DFT results

[vdW-DF-C09] AlSe in C2/m: computed widest gap near the Fermi level = 1.254 eV, computed gap between filled and empty levels = 1.254 eV